Formula  Symmetry  Case  Functional  Result
Ba4Ag2Ga  R-3m  neutral Ga vacancy, 28-atom cell  hybrid DFT (HSE06)  density of states N(E) averaged over approximately E<sub>F</sub> ± 0.4 eV 0.655 states/eV per atom
CaPd<sub>12</sub>Sn<sub>3</sub>  #123  Pb atom occupying a Sn lattice site (Pb<sub>Sn</sub>) (site 2 of 2), substituted fraction x = 1/6  DFT (LDA)  density of states N(E) averaged over approximately E<sub>F</sub> ± 0.4 eV 0.567 states/eV per atom
BCCo<sub>5</sub>Ga  #44  -  DFT (r2SCAN)  density of states N(E) averaged over approximately E<sub>F</sub> ± 0.4 eV 0.613 states/eV per atom; electron spin polarization in an energy window around E<sub>F</sub> -34.44 %; largest local magnetic moment (spin contribution) 1.861 μ_B
Au<sub>4</sub>Bi<sub>2</sub>In<sub>3</sub>Sb<sub>3</sub>  #8  neutral antisite Sb on the In sublattice (Sb<sub>In</sub>) (site 1 of 3), 36-atom simulation cell  DFT (r2SCAN)  density of states N(E) averaged over approximately E<sub>F</sub> ± 0.4 eV 0.363 states/eV per atom
AgCuNiSn  #11  neutral Cu-site vacancy (V<sub>Cu</sub>), 32-atom simulation cell  DFT (LDA)  density of states N(E) averaged over approximately E<sub>F</sub> ± 0.4 eV 0.416 states/eV per atom
Ag<sub>3</sub>In<sub>9</sub>Ni<sub>2</sub>Pd  #156  -  DFT (PBEsol)  density of states N(E) averaged over approximately E<sub>F</sub> ± 0.4 eV 0.308 states/eV per atom
C<sub>2</sub>RuSc  #129  -  optB88-vdW  density of states N(E) averaged over approximately E<sub>F</sub> ± 0.4 eV 0.505 states/eV per atom
Ba<sub>2</sub>CaSr  #99  Mg atom occupying a Ba lattice site (Mg<sub>Ba</sub>) (next to 8 Ba, 4 Ca and 2 Sr), substituted fraction x = 1/16  hybrid DFT (HSE06)  density of states N(E) averaged over approximately E<sub>F</sub> ± 0.4 eV 1.124 states/eV per atom
RhCu2  P-3m1  -  vdW-DF  density of states N(E) averaged over approximately E<sub>F</sub> ± 0.4 eV 0.750 states/eV per atom
InNSc<sub>2</sub>Y  #123  neutral antisite Y on the Sc sublattice (Y<sub>Sc</sub>), 30-atom simulation cell  r²SCAN+SOC  density of states N(E) averaged over approximately E<sub>F</sub> ± 0.4 eV 0.462 states/eV per atom
InOTi<sub>3</sub>  #63  -  hybrid DFT (HSE06)  density of states N(E) averaged over approximately E<sub>F</sub> ± 0.4 eV 0.405 states/eV per atom
Hf<sub>6</sub>PtSn  #200  -  r²SCAN+SOC  density of states N(E) averaged over approximately E<sub>F</sub> ± 0.4 eV 0.886 states/eV per atom